ScMnGe in P6̄2m, (112̄1) slab, terminated by MnGe over Sc
functional: r2SCAN meta-GGA
workfunction: 3.83 eV

BaAg₂Sn₂ in I4/mmm, (101) slab, terminated by a half layer of Ba over Ag
functional: r2SCAN meta-GGA
workfunction: 2.67 eV